crystal  case  method  remark  Arrhenius activation energy of molecular desorption (250 °C) [eV]  log10 of the rate constant of molecular desorption in s⁻¹ (150 °C)  log10 of the rate constant of molecular desorption in s⁻¹ (250 °C)  log10 of the rate constant of molecular desorption in s⁻¹ (350 °C)
amorphous SiO2 with 4.1 OH per nm²  tricarbonyl(trimethylenemethane)ruthenium adsorbed on a full inhibitor layer of trimethoxy(phenyl)silane (bound by SiPh(OMe)3 + H* → SiC8H11O2* + CH4O; 2.1 per nm²), 1.45 nm² cell  transition-state theory on ωB97M-V//r2SCAN+rVV10  not checked against measurements; one patch of a glass that a learned potential made; the slab has a lower form; with estimated vibrations  0.62  10.2  11.6  12.5